Simulation summary

Ca2Pd3Ga2 (space group C2/m); r2SCAN; unscreened Drude plasma energy 4.35 eV; minimum unscreened plasma energy over polarizations 3.22 eV; energy of the lowest-lying plasmon 11.27 eV; quasi-static Q_LSPR (−ε_1/ε_2) at 633 nm 0.52; total solar absorptance of an opaque surface 39 %; daylight transmittance of a 10 nm film 40 %
Zr3Rh2 (space group P4/mmm); r2SCAN; unscreened Drude plasma energy 4.31 eV; minimum unscreened plasma energy over polarizations 3.20 eV; energy of the lowest-lying plasmon 11.87 eV; quasi-static Q_LSPR (−ε_1/ε_2) at 633 nm 0.47; total solar absorptance of an opaque surface 37 %; daylight transmittance of a 10 nm film 32 %